Computed values

At the TASK on r²SCAN geometries level, heavily doped AlSb (F-43m) with 3.12% substitution of Al by Zn ([Zn] = 5.4×10²⁰ cm⁻³) (periodically repeated neutral impurity, at the pure host's r2SCAN+rVV10 lattice constants, SOC not included) (remark: not checked against measurements) shows a rigid-band EV − EF of the undoped host at the same hole density of 0.181 eV and a rigid-band density of states at the Fermi level of the undoped host at the same hole concentration of 4.5e+21 per eV per cm³.

According to TASK on r²SCAN geometries, Zn-doped InAlP2 (P-4m2, 1.4×10²¹ cm⁻³, 12.5% of In sites substituted) (neutral dopants arranged periodically in an ordered alloy, fixed undoped r2SCAN cell, without spin-orbit interaction) (remark: not checked against measurements) has an EV − EF (undoped host with the same number of holes in jellium) of 0.303 eV.

At the r²SCAN level, InAlP2 (P-4m2) with C on 6.25% of the P sites (1.4×10²¹ cm⁻³) (ordered alloy, periodic array of neutral dopants, at the undoped r2SCAN lattice, no spin-orbit coupling) (remark: not checked against measurements) shows a rigid-band EV − EF of the undoped host at the same hole density of 0.297 eV and a rigid-band density of states at the Fermi level of the undoped host at the same hole concentration of 9.4e+21 per eV per cm³.

At the TASK on r²SCAN geometries level, InSb (F-43m) with Be on 3.12% of the In sites (4.5×10²⁰ cm⁻³) (periodic array of neutral dopants, at the undoped r2SCAN+rVV10 lattice, no spin-orbit coupling) (remark: not checked against measurements) shows a rigid-band EV − EF of the undoped host at the same hole density of 0.210 eV and a rigid-band density of states at the Fermi level of the undoped host at the same hole concentration of 3.4e+21 per eV per cm³.

According to HSE06 on r²SCAN geometries, BP (F-43m) with C on 1.56% of the P sites (6.7×10²⁰ cm⁻³) (periodic array of neutral dopants, at the undoped r2SCAN lattice, no spin-orbit coupling) (remark: not checked against measurements) has an EV − EF (undoped host with the same number of holes in jellium) of 0.234 eV.

According to LAK on r²SCAN geometries, ZnTe (F-43m) with Cu on 3.12% of the Zn sites (5.6×10²⁰ cm⁻³) (periodic array of neutral dopants, at the undoped r2SCAN+rVV10 lattice, no spin-orbit coupling) (remark: not checked against measurements) has an E_VBM − EF of 0.133 eV and a conduction band edge energy measured from the Fermi level of 2.153 eV.

According to r²SCAN, InAlP2 (P-4m2) with Mg on 3.12% of the In sites (3.4×10²⁰ cm⁻³) (ordered alloy, periodic array of neutral dopants, at the undoped r2SCAN lattice, no spin-orbit coupling) (remark: not checked against measurements) has an EV − EF (undoped host with the same number of holes in jellium) of 0.151 eV.

According to r²SCAN on r²SCAN+rVV10 geometries, Cd-substituted γ-InSe (R3m, 3.12% Cd on the In site, 5.3×10²⁰ cm⁻³) (bulk layered crystal, periodic neutral dopants, site beside 3 Se and 1 In (lower half of its layer, along z), undoped r2SCAN+rVV10 lattice, site symmetry 3m, no SOC) (remark: not checked against measurements; another form is close in energy, and other methods may prefer it) has a rigid-band EV − EF of the undoped host at the same hole density of 0.312 eV and a rigid-band density of states at the Fermi level of the undoped host at the same hole concentration of 2.9e+21 per eV per cm³.

According to r²SCAN, AlP (F-43m) with a substitutional zinc concentration of 1.5×10²¹ cm⁻³ (6.25% of the aluminum sublattice) (neutral dopants in a periodic supercell, undoped r2SCAN lattice parameters, without SOC) (remark: not checked against measurements) has an E_VBM − EF of 0.175 eV and a conduction band edge energy measured from the Fermi level of 2.051 eV.

According to r²SCAN, heavily doped InSb (F-43m) with 6.25% substitution of Sb by Ge ([Ge] = 9.0×10²⁰ cm⁻³) (periodically repeated neutral impurity, at the pure host's r2SCAN+rVV10 lattice constants, SOC not included) (remark: not checked against measurements) has an E_VBM − EF of 0.298 eV and a conduction band edge energy measured from the Fermi level of 0.350 eV.

According to HSE06 on r²SCAN geometries, heavily doped CdTe (F-43m) with 6.25% substitution of Cd by Na ([Na] = 9.0×10²⁰ cm⁻³) (periodically repeated neutral impurity, at the pure host's r2SCAN+rVV10 lattice constants, SOC not included) (remark: not checked against measurements) has an EV − EF (undoped host with the same number of holes in jellium) of 0.209 eV.

At the HSE06 on r²SCAN geometries level, heavily doped AlAs (F-43m) with 3.12% substitution of Al by Be ([Be] = 6.8×10²⁰ cm⁻³) (neutral dopants in a periodic supercell, undoped r2SCAN lattice parameters, without SOC) (remark: not checked against measurements) shows an E_VBM − EF of 0.152 eV and a conduction band edge energy measured from the Fermi level of 2.200 eV.

According to r²SCAN, Ge (Fd-3m) with Zn on 1.56% of the Ge sites (6.8×10²⁰ cm⁻³) (periodic array of neutral dopants, at the undoped r2SCAN lattice, no spin-orbit coupling, conduction band edge taken at L) (remark: not checked against measurements; the Fermi level is uncertain) has an E_VBM − EF of 0.455 eV and a conduction band edge energy measured from the Fermi level of 0.793 eV.

At the r²SCAN level, BAs (F-43m) with a substitutional germanium concentration of 2.3×10²¹ cm⁻³ (6.25% of the arsenic sublattice) (neutral dopants in a periodic supercell, undoped r2SCAN lattice parameters, without SOC) (remark: not checked against measurements; the Fermi level is uncertain) shows an E_VBM − EF of 0.554 eV and a conduction band edge energy measured from the Fermi level of 1.829 eV.

According to LAK on r²SCAN geometries, BP (F-43m) with Be on 6.25% of the B sites (2.7×10²¹ cm⁻³) (periodic array of neutral dopants, at the undoped r2SCAN lattice, no spin-orbit coupling) (remark: not checked against measurements) has a rigid-band EV − EF of the undoped host at the same hole density of 0.556 eV and a rigid-band density of states at the Fermi level of the undoped host at the same hole concentration of 7.8e+21 per eV per cm³.

According to TASK on r²SCAN geometries, heavily doped AlSb (F-43m) with 3.12% substitution of Sb by Si ([Si] = 5.4×10²⁰ cm⁻³) (periodically repeated neutral impurity, at the pure host's r2SCAN+rVV10 lattice constants, SOC not included) (remark: not checked against measurements) has an E_VBM − EF of 0.177 eV and a conduction band edge energy measured from the Fermi level of 2.222 eV.

At the TASK on r²SCAN geometries level, heavily doped GaP (F-43m) with 3.12% substitution of Ga by Be ([Be] = 7.7×10²⁰ cm⁻³) (neutral dopants in a periodic supercell, undoped r2SCAN lattice parameters, without SOC) (remark: not checked against measurements) shows a rigid-band EV − EF of the undoped host at the same hole density of 0.229 eV and a rigid-band density of states at the Fermi level of the undoped host at the same hole concentration of 5.2e+21 per eV per cm³.